Relaxed structures from a DFT study of MgCp2 adsorbed on bare α-quartz SiO2(0001), closed by siloxane bridges

They can include metastable forms and reference structures, such as a clean host or a free molecule. Learned potentials proposed many of the starting structures, and made any amorphous part.

A slab (C10H24MgO77Si35), relaxed in r2SCAN+rVV10 with the first 56 atoms held:
147
Lattice="12.8783 0 0 -6.4392 11.153 0 0 0 29" pbc="T T F"
O 4.898 0.035 5
H 0.004 0.703 5.009
O 0.299 1.628 5
H 8.283 2.296 5.009
O 8.578 3.221 5
H 3.683 3.89 5.009
O 3.978 4.815 5
H -0.916 5.483 5.009
O -0.621 6.408 5
H 7.363 7.076 5.009
O 7.658 8.001 5
H 2.764 8.669 5.009
O 3.058 9.595 5
H -1.836 10.263 5.009
H 6.634 0.006 5.192
H 2.035 1.599 5.192
H 10.314 3.192 5.192
H 5.714 4.786 5.192
H 1.115 6.379 5.192
H -3.485 7.972 5.192
H 4.794 9.565 5.192
O 7.541 0.274 5.441
O 2.942 1.867 5.441
O -1.658 3.46 5.441
O 6.621 5.053 5.441
O 2.022 6.647 5.441
O -2.578 8.24 5.441
O 5.701 9.833 5.441
Si 4.106 0.968 6.098
Si -0.493 2.562 6.098
Si 7.786 4.155 6.098
Si 3.187 5.748 6.098
Si -1.413 7.341 6.098
Si 6.866 8.935 6.098
Si 2.267 10.528 6.098
O 9.677 0.513 6.697
O 5.077 2.107 6.697
O 0.478 3.7 6.697
O 8.757 5.293 6.697
O 4.157 6.887 6.697
O -0.442 8.48 6.697
O -5.042 10.073 6.697
O -0.869 1.538 7.291
O 7.41 3.131 7.291
O 2.81 4.724 7.291
O -1.789 6.317 7.291
O 6.49 7.911 7.291
O 1.891 9.504 7.291
O -2.709 11.097 7.291
Si 10.744 0.739 7.89
Si 6.144 2.333 7.89
Si 1.545 3.926 7.89
Si -3.054 5.519 7.89
Si 5.224 7.113 7.89
Si 0.625 8.706 7.89
Si -3.974 10.299 7.89
O 6.543 0.881 8.459
O 1.951 2.474 8.453
O 10.22 4.065 8.456
O 5.627 5.662 8.459
O 1.026 7.253 8.456
O -3.575 8.847 8.46
O 4.705 10.439 8.455
O 10.15 1.572 9.133
O 5.555 3.169 9.134
O 0.955 4.76 9.134
O -3.641 6.355 9.135
O 4.627 7.946 9.131
O 0.037 9.542 9.135
O -4.565 11.135 9.133
Si 1.866 1.483 9.714
Si 10.137 3.072 9.717
Si 5.545 4.669 9.72
Si 0.943 6.262 9.719
Si -3.655 7.855 9.722
Si 4.618 9.446 9.715
Si 0.023 11.041 9.721
O 7.705 0.246 10.691
O 0.552 1.598 10.66
O 3.11 1.833 10.687
O 8.828 3.178 10.671
O -1.496 3.426 10.684
O 4.232 4.773 10.669
O 6.787 5.022 10.692
O -0.369 6.372 10.667
O 2.187 6.613 10.689
O 7.912 7.957 10.672
O -2.412 8.211 10.692
O 3.306 9.555 10.665
O 5.865 9.794 10.683
O -1.288 11.144 10.672
Si 7.833 0.318 12.307
Si 0.509 1.434 12.283
Si 3.236 1.91 12.301
Si 8.788 3.026 12.296
Si -1.365 3.504 12.298
Si 4.19 4.62 12.293
Si 6.914 5.098 12.307
Si -0.41 6.215 12.293
Si 2.314 6.692 12.305
Si 7.869 7.806 12.298
Si -2.286 8.283 12.308
Si 3.268 9.4 12.29
Si 5.994 9.874 12.297
Si -1.33 10.99 12.297
O 8.864 1.475 12.712
O 4.263 3.068 12.709
O -0.33 4.659 12.692
O 7.946 6.254 12.711
O 3.348 7.848 12.703
O -1.254 9.439 12.712
O -5.848 11.033 12.683
O -0.837 2.087 12.85
O 3.761 0.495 12.858
O 6.379 0.597 12.938
O 1.78 2.19 12.929
O 7.443 3.683 12.859
O 10.062 3.783 12.935
O 2.841 5.274 12.854
O 5.46 5.377 12.936
O -1.759 6.864 12.855
O 0.86 6.972 12.933
O 6.52 8.461 12.854
O -3.739 8.566 12.938
O 1.923 10.055 12.855
O 4.54 10.163 12.924
H 1.306 4.169 14.693
H 1.701 0.052 15.092
H 11.881 0.231 15.06
H -1.28 4.297 15.445
C 0.938 4.178 15.707
C 12.516 0.232 15.935
C 1.055 0.147 15.953
C -0.424 4.241 16.103
Mg 0.444 2.212 16.841
C 1.731 4.142 16.882
H 2.811 4.107 16.917
C 1.476 0.174 17.307
C 12.065 0.309 17.277
C -0.47 4.244 17.52
H 11.035 0.372 17.597
H 2.496 0.113 17.655
C 0.862 4.184 18.002
C 0.322 0.273 18.125
H -1.362 4.296 18.126
H 1.162 4.182 19.04
H 0.31 0.305 19.204

A slab (C10H24MgO77Si35), relaxed in r2SCAN+rVV10 with the first 56 atoms held:
147
Lattice="12.8783 0 0 -6.4392 11.153 0 0 0 29" pbc="T T F"
O 4.898 0.035 5
H 0.004 0.703 5.009
O 0.299 1.628 5
H 8.283 2.296 5.009
O 8.578 3.221 5
H 3.683 3.89 5.009
O 3.978 4.815 5
H -0.916 5.483 5.009
O -0.621 6.408 5
H 7.363 7.076 5.009
O 7.658 8.001 5
H 2.764 8.669 5.009
O 3.058 9.595 5
H -1.836 10.263 5.009
H 6.634 0.006 5.192
H 2.035 1.599 5.192
H 10.314 3.192 5.192
H 5.714 4.786 5.192
H 1.115 6.379 5.192
H -3.485 7.972 5.192
H 4.794 9.565 5.192
O 7.541 0.274 5.441
O 2.942 1.867 5.441
O -1.658 3.46 5.441
O 6.621 5.053 5.441
O 2.022 6.647 5.441
O -2.578 8.24 5.441
O 5.701 9.833 5.441
Si 4.106 0.968 6.098
Si -0.493 2.562 6.098
Si 7.786 4.155 6.098
Si 3.187 5.748 6.098
Si -1.413 7.341 6.098
Si 6.866 8.935 6.098
Si 2.267 10.528 6.098
O 9.677 0.513 6.697
O 5.077 2.107 6.697
O 0.478 3.7 6.697
O 8.757 5.293 6.697
O 4.157 6.887 6.697
O -0.442 8.48 6.697
O -5.042 10.073 6.697
O -0.869 1.538 7.291
O 7.41 3.131 7.291
O 2.81 4.724 7.291
O -1.789 6.317 7.291
O 6.49 7.911 7.291
O 1.891 9.504 7.291
O -2.709 11.097 7.291
Si 10.744 0.739 7.89
Si 6.144 2.333 7.89
Si 1.545 3.926 7.89
Si -3.054 5.519 7.89
Si 5.224 7.113 7.89
Si 0.625 8.706 7.89
Si -3.974 10.299 7.89
O 6.544 0.883 8.463
O 1.949 2.475 8.458
O 10.223 4.067 8.458
O 5.625 5.663 8.461
O 1.025 7.255 8.461
O -3.574 8.848 8.46
O 4.701 10.439 8.456
O 10.155 1.574 9.135
O 5.553 3.17 9.133
O 0.954 4.761 9.133
O -3.643 6.355 9.134
O 4.63 7.947 9.133
O 0.033 9.542 9.133
O -4.564 11.135 9.133
Si 1.865 1.482 9.718
Si 10.14 3.075 9.72
Si 5.542 4.668 9.722
Si 0.941 6.26 9.721
Si -3.655 7.854 9.72
Si 4.617 9.446 9.716
Si 0.021 11.04 9.723
O 7.704 0.237 10.695
O 0.55 1.591 10.665
O 3.106 1.833 10.693
O 8.829 3.18 10.672
O -1.494 3.432 10.69
O 4.23 4.772 10.673
O 6.784 5.022 10.694
O -0.37 6.365 10.672
O 2.185 6.613 10.693
O 7.911 7.955 10.669
O -2.412 8.209 10.691
O 3.307 9.549 10.668
O 5.864 9.803 10.682
O -1.291 11.146 10.673
Si 7.831 0.317 12.311
Si 0.508 1.435 12.289
Si 3.233 1.909 12.308
Si 8.786 3.025 12.298
Si -1.369 3.508 12.305
Si 4.187 4.618 12.298
Si 6.912 5.096 12.31
Si -0.414 6.213 12.298
Si 2.311 6.688 12.308
Si 7.869 7.803 12.295
Si -2.287 8.285 12.307
Si 3.265 9.396 12.293
Si 5.992 9.875 12.296
Si -1.332 10.992 12.299
O 8.867 1.472 12.704
O 4.263 3.066 12.712
O -0.336 4.661 12.712
O 7.943 6.253 12.714
O 3.342 7.846 12.712
O -1.254 9.44 12.711
O -5.857 11.035 12.699
O 6.518 8.459 12.845
O 3.758 0.492 12.86
O 6.378 0.598 12.939
O -0.839 2.089 12.851
O 1.777 2.189 12.936
O 7.438 3.678 12.857
O 10.057 3.783 12.938
O 2.84 5.273 12.86
O 5.457 5.377 12.94
O -1.761 6.868 12.857
O 0.858 6.971 12.938
O -3.742 8.569 12.932
O 1.923 10.054 12.862
O 4.539 10.152 12.929
H 10.715 0.917 14.642
H -5.01 10.022 14.944
H 6.221 7.944 15.445
C 10.59 0.753 15.7
H 2.799 10.129 15.776
C -5.357 9.699 15.915
C 6.663 8.6 16.181
C 3.373 10.882 16.299
H -1.084 2.398 16.606
C 11.16 1.533 16.738
Mg 5.587 10.533 16.906
C -4.993 10.28 17.156
H -4.336 11.127 17.291
C 6.499 8.504 17.586
C 3.461 11.032 17.707
C 10.733 0.993 17.978
H 5.91 7.763 18.107
C 7.253 9.541 18.189
H 2.972 10.412 18.444
H 10.99 1.37 18.957
H -5.539 9.731 19.249
